Computed values

[DFT-HSE06] single oxygen vacancy flanked by 2 N that substitute for 2 O, near the interface of amorphous SiO2 on amorphous InGaZnO4, 1.2 Å into the amorphous InGaZnO4 from interface 2 (remark: one site in one model; a metastable level; the glass itself may hold the carrier; this method missed its lab check): E(-1/-2) − EV, with EV of amorphous InGaZnO4 = 2.39 eV